Relaxed structures from a DFT study of the aqueous oxidation of the Ge-Ge bond of GeH(OH)2-GeH3 (a cluster model of germanium) by H2O2 with F⁻; 3 further explicit waters, its parts already together, multistep oxidation

They can include metastable forms and fragments. Learned potentials proposed many of the starting structures.

The reactants' complex (1 F, 2 Ge, 14 H and 7 O atoms, charge -1, singlet), relaxed in B3LYP-D4 in a continuum of water:
24
pbc="F F F"
O 0.815 -1.17 -1.839
Ge 1.273 -1.646 -0.162
O -0.25 -1.597 0.845
Ge 2.962 -0.184 0.83
O -1.999 1.448 1.522
O -0.65 0.983 1.744
F -0.135 1.237 -2.03
O 0.609 2.551 0.025
O -2.47 -2.1 -0.634
O -2.454 0.678 -0.973
H 0.488 -0.227 -1.904
H 1.59 -3.146 -0.278
H -0.42 -0.683 1.182
H 4.222 -1.007 1.158
H 2.41 0.437 2.125
H 3.331 0.935 -0.16
H -2.199 1.133 0.585
H -0.102 1.593 1.159
H 1.576 2.523 0.076
H 0.369 2.058 -0.819
H -3.188 -2.384 -0.048
H -1.676 -2.004 -0.045
H -2.517 -0.303 -0.936
H -1.586 0.874 -1.424

The products' complex (1 F, 2 Ge, 14 H and 7 O atoms, charge -1, singlet), relaxed in B3LYP-D4 in a continuum of water:
24
pbc="F F F"
O -2.148 0.431 -1.149
Ge -1.667 -1.262 -0.884
O -1.728 -1.69 0.85
Ge 1.181 -2.788 -1.266
O -0.415 0.252 2.234
O 0.041 -1.371 -1.43
F -0.773 2.07 0.34
O 2.279 -0.214 1.528
O 1.379 0.978 -0.778
O -1.195 4.635 0.606
H -1.634 1.075 -0.583
H -2.586 -2.192 -1.665
H -1.242 -1.02 1.405
H 0.486 -4.015 -1.878
H 1.476 -2.985 0.23
H 2.421 -2.35 -2.055
H -0.573 0.984 1.584
H -0.803 5.052 -0.175
H 2.366 -1.155 1.314
H 0.537 0.039 2.113
H 0.942 0.163 -1.115
H 0.627 1.481 -0.376
H -1.025 3.662 0.486
H 2.052 0.218 0.665

An intermediate (1 F, 2 Ge, 14 H and 7 O atoms, charge -1, singlet), relaxed in B3LYP-D4 in a continuum of water:
24
pbc="F F F"
O -0.3 -0.11 -1.319
Ge 1.104 0.1 -0.148
O 2.297 0.88 -1.44
Ge 0.898 2.013 1.359
O -0.427 -2.312 0.992
O -0.228 -0.909 1.309
F 0.659 -1.005 3.516
O -2.791 -0.016 1.543
O -2.446 -1.644 -0.78
O 1.228 0.127 -3.804
H 0.024 -0.051 -2.24
H 1.959 -1.17 -0.002
H 2.187 1.842 -1.497
H -0.453 2.022 2.095
H 2.036 1.992 2.399
H 1.023 3.3 0.518
H -1.185 -2.262 0.357
H 0.271 -0.957 2.534
H -1.83 -0.261 1.515
H -2.808 0.934 1.355
H -1.703 -1.069 -1.098
H -2.857 -1.095 -0.081
H 1.569 -0.742 -4.064
H 1.774 0.394 -3.018
